With dielectric-dependent r²SCAN hybrid on r²SCAN geometries, we obtain for 90° Shockley partial dislocation with an As interstitial in cubic Si (space group No. 227) (Burgers vector 1/6⟨112⟩, line along ⟨110⟩, glide plane (111), core structure: glide set, with the single-period reconstruction, one defect per 15.4 Å of line) (remark: the same calculation in r2SCAN missed its lab check; the clean core has a lower form, which was corrected for) a binding energy to the dislocation in charge state 0 (positive = attractive) of 2.61 eV.

With dielectric-dependent r²SCAN hybrid on r²SCAN geometries, we obtain for Si-site Ge at the Si core of the 90° Lomer dislocation in cubic C1 Si1 (space group No. 216) (Burgers vector 1/2⟨110⟩, line along ⟨110⟩, glide plane (001), core structure: 5/7 ring, one defect per 12.3 Å of line) (remark: the same calculation in r2SCAN missed its lab check in Si; the crystal between the cell's cores is strongly sheared) a binding energy to the dislocation in charge state 0 (positive = attractive) of 0.44 eV.

Calculations on Be on In's site at the P core of the perfect 60° dislocation in cubic In1 P1 (space group No. 216) (Burgers vector 1/2⟨110⟩, line along ⟨110⟩, glide plane (111), core structure: glide set, with a 5/7 ring and a single period, one defect per 16.7 Å of line) with dielectric-dependent r²SCAN hybrid on r²SCAN geometries (remark: the same calculation in r2SCAN missed its lab check in Si; includes the potential of a charged line, which depends on the cell) yield a dislocation binding energy (positive = attractive), E_F at 63% of the gap above the VBM, charge +1 at the core and -1 in the bulk of 0.44 eV.